DFT results

P4mm BaTiO3(001) ferroelectric capacitor with SrO-terminated SrRuO3(001) top and bottom electrodes in short circuit, 17 cation planes thick, ending in TiO2, cubic perovskite SrRuO3 strained to fit the film, abrupt single-domain model, with Al in place of all the outermost cations at its top interface, polarized toward the top interface / PBEsol on r2SCAN+rVV10 geometries (remark: not checked against measurements; sensitive to spin) / out-of-plane electric field in the film (negative if it opposes the polarization) -0.1 MV/cm